Compound & Case & Functional & Remark & Result \\
\hline
atomic H adsorbed on TiN(111), with a full layer of F in the places of the next N & coverage 1.08 per nm² & r2SCAN+rVV10 & an idealized termination; a bond of the surface opens & min. d(H–Ti), adsorbate H to surface Ti 1.77 angstrom \\
clean anatase TiO$_{2}$(101) with adsorbed CH$_{4}$ & coverage 0.86 per nm², intact & r2SCAN+rVV10 & - & min. d(H–Ti), adsorbate H to surface Ti 2.60 angstrom; largest Δr(C–H) upon adsorption 0.004 angstrom \\
atomic H adsorbed on bare C54-TiSi2(001) & coverage 0.64 per nm² & optB88-vdW & the thin slab distorts; the surface is metastable, as it has a lower form & min. d(H–Ti), adsorbate H to surface Ti 2.00 angstrom \\